Formula, Symmetry, System, Functional, Remark, Substitutional energy [eV]
rhombohedral Zr₂GaC, #160, "Li replacing Ga (Li_Ga), 1 in 7", HSE06, -, 2.06
monoclinic Zr₂NiGe₂, #12, "Cu replacing Ni (Cu_Ni), 1 in 6", HSE06, doubtful: it includes the strain energy of another functional's geometry, 0.81
hexagonal zinc telluride, #186, "Ge replacing Zn (Ge_Zn), 1 in 18", PBEsol, -, 1.60
HgWO4, C2/c, "Al substituting for Hg, 1 in 4", r2SCAN+D3(BJ), -, -4.05
CaAuAs, P31m, "Ge substituting for As (next to 3 Au and 6 Ca), 1 in 9", HSE06, doubtful: it includes the strain energy of another functional's geometry, 1.16
monoclinic Ga₂AlPAs₂, #5, "Pb replacing Ga (Pb_Ga) (next to 3 As and 1 P), 1 in 12", PET-OMat-S (machine-learned potential), -, 1.59
Cu2CdGeTe4, I-42m, "Mg substituting for Cd, 1 in 4", r2SCAN, -, -0.87
cubic Cr₂Rh, #227, "Ni replacing Cr (Ni_Cr), 1 in 16", PBEsol, -, 0.34
hexagonal Zr₅Pb₃, #193, "Sc replacing Zr (Sc_Zr) (8-fold site), 1 in 20", HSE06, -, -0.09
monoclinic SrLaY₂Co, #10, "Zr replacing La (Zr_La), 1 in 6", r2SCAN, -, 0.54
WMoNi2, P4/mmm, "V substituting for W, 1 in 8", r2SCAN, -, -0.70
rhombohedral Cd₂Zn₂Se₃Te, #160, "In replacing Cd (In_Cd) (site 1 of 2), 1 in 8", MACE-MPA-0 (machine-learned potential), -, 0.51
Nb3Te, Pm-3n, "Ga substituting for Nb, 1 in 24", PBEsol, doubtful, 1.38
La4As2SbBi, P2/m, "Sr substituting for La (next to 3 As, 2 Bi and 1 Sb), 1 in 16", SevenNet-0 (machine-learned potential), -, 0.68
IrAs3, Im-3, "Pd substituting for Ir, 1 in 8", PET-OMat-S (machine-learned potential), -, 0.74
tetragonal CaScSe₂, #123, "Na replacing Ca (Na_Ca), 1 in 8", HSE06, doubtful: it includes the strain energy of another functional's geometry, 0.72
β-Cr2N, P-31m, "W substituting for Cr, 1 in 18", HSE06, doubtful: it includes the strain energy of another functional's geometry, -0.53
tetragonal NbCuIn₂, #123, "Mo replacing Nb (Mo_Nb), 1 in 8", r2SCAN, -, 1.13
monoclinic HfTi₇N₈, #12, "vanadium replacing Ti (site 4 of 4), 1 in 21", SevenNet-0 (machine-learned potential), -, 1.82
L12 NbIr₃, -, "Cu replacing Nb (Cu_Nb), 1 in 8", r2SCAN, -, 3.34
titanite-type CaGe₂O₅, #15, "vanadium replacing Ca, 1 in 4", r2SCAN, -, 3.46
Fe2Co, P-3m1, "Ga substituting for Co, 1 in 9", r2SCAN, -, 0.23
cubic CaIrP, #198, "Co replacing Ir (Co_Ir), 1 in 8", AM05, doubtful: it includes the strain energy of another functional's geometry, 0.46
LiNbO3-type zinc metastannate, #161, "W replacing Zn (W_Zn), 1 in 8", PBEsol, -, 2.42